compound	symmetry	case	theory	remark	result
one Ni atom adsorbed on the bare (0001) surface of α-Al2O3	-	-	r²SCAN+rVV10	functionals disagree on its spin	distance to the nearest O atom (at the easiest hop's saddle) 1.98 Å; height above the clean surface's outermost atom (at the easiest hop's saddle) 1.74 Å; Bader charge (at the easiest hop's saddle) 0.01 e; magnitude of its Hirshfeld spin moment (at the easiest hop's saddle) 1.85 μB
gaseous Rh(NH2)3	-	name: triamidorhodium	binary-encounter-Bethe (BEB) theory on G0W0 levels//ωB97X-D3(BJ)	not checked against measurements	total electron-impact ionization cross section at 50 eV 15.6 Å²; total electron-impact ionization cross section at 70 eV 16.4 Å²; total electron-impact ionization cross section at 100 eV 16.0 Å²; total electron-impact ionization cross section at 200 eV 12.9 Å²; total electron-impact ionization cross section at 500 eV 7.73 Å²; total electron-impact ionization cross section at 1000 eV 4.71 Å²
amorphous In-Ga-Zn-O (In:Ga:Zn = 1:2:1)	-	Ga atom (bonded to 4 O at 1.80 to 1.94 Å), quenched, defect-free, sample ID 6	LAK on r²SCAN geometries	such values missed their lab check; a learned potential made the glass	quadrupole coupling C_Q of ⁷¹Ga -21.4 MHz
SiBr adsorbed on Si-terminated ZrSi2(021) (c < a < b)	-	-	rev-vdW-DF2	this method missed its lab check	formation energy (against SiH4(g), HBr(g) and H2(g)) -1.78 eV
alpha-cristobalite SiO2 (101) surface, single silanol coverage 4.9 /nm²	-	reaction O-WCl4* + H2S → O-WCl3(SH)* + HCl (co-reactant's ligand exchange; following O-H* + WCl5 → O-WCl4* + HCl; the grafted W is bonded to one O and one OH of the surface), 1.63 nm² supercell	RPBE//r²SCAN+rVV10	not checked against measurements	adsorption energy before reaction (negative if bound) -0.53 eV; reaction energy (from the separated reactants to the separated products) -0.40 eV; reaction energy (from the separated reactants to the separated products, at the best site found) -0.51 eV; reaction energy (from the separated reactants to the adsorbed products, before desorption) 0.13 eV; desorption energy of the gaseous product -0.52 eV
a-InGaO (In:Ga = 1:5)	-	O atom (neighbours Ga at 1.86 Å (which has 5 O), Ga at 1.89 Å (5 O), Ga at 1.91 Å (4 O)), non-defective cell, melt-quench realization 6, spectrum broadened by 1 eV, photon energies calibrated using the experimental ZnO peak	r²SCAN with a full core hole	not checked against measurements; a learned potential made the glass	peak cross-section of the O K-edge absorption (1st of 3 peaks) 1.51 Mb; peak cross-section of the O K-edge absorption (2nd of 3 peaks) 0.68 Mb; peak cross-section of the O K-edge absorption (3rd of 3 peaks) 0.44 Mb
amorphous WO3	-	one Ar atom, at one cell's lowest site, centred 3.2 Å from the nearest atom of the undisturbed glass, closest contact Ar to O 3.26 Å, at rest	r²SCAN+rVV10	a learned potential made the glass; bonds of the glass change; its cells are open ones, with large voids; counted from a lower form of the glass	harmonic wavenumber of the guest with the glass held still (highest mode) 70 cm-1; harmonic wavenumber of the guest with the glass held still (2nd highest mode) 50 cm-1
HfO2(-111) (monoclinic, hydroxylated, 2.3 terminal OH nm⁻² + 2.3 bridging OH nm⁻²)	-	Zr atom (in C7H12NOZr; bonded to O, N and 5 C, and to 2 O of the surface) of the adsorbed product of the step O-Zr(C5H5)(NMe2)2* + H2O → O-Zr(C5H5)(NMe2)(OH)* + HNMe2 (earlier: ZrCp(NMe2)3 binds at O-H and loses NMe2 as HNMe2), adsorbate coverage of 0.76 per nm²	r²SCAN+rVV10	the product may have lower forms	height above the adsorbate-free surface's top heavy atom 0.9 Å
C	Fd-3m	substitutional Au atom, M_tot = 2 μ_B at q = -1, M_tot = 1 μ_B at q = -2	DFT-r2SCAN	the carrier changes its orbital on the way; from an extrapolated curve; such barriers missed their lab check, and real ones can be far lower	classical capture barrier from the configuration-coordinate curves (electron capture at charge -1) 0.02 eV
ZnO	-	Mo dopant on a Zn site, M_tot = 1 μ_B at q = +3, M_tot = 2 μ_B at q = +2	HISS	such values missed their lab check	emission width at 0 K (electron capture at charge +3) 0.52 eV
TaN	P-62m	Ir dopant on a N site, rich limits from the elemental reference phases or the onset of spontaneous vacancy formation, neglecting secondary compound phases	DFT-r2SCAN	not checked against measurements; may not be converged with the cell's size	solution energy (Ta-rich, Ir from bulk Ir) 5.53 eV; solution energy (N-rich, Ir from bulk Ir) 8.23 eV
the reaction SiCl4* → SiCl3* + Cl* on Si-terminated Mo3Si(110) precovered with 5.9 Si per nm²	-	1.35 nm² cell	harmonic transition-state theory on RPBE//rev-vdW-DF2	-	log10 of the backward rate constant in s⁻¹ (300 °C, per site at unit coverages) 4.3; log10 of the reaction probability per collision from the gas (300 °C) -18.3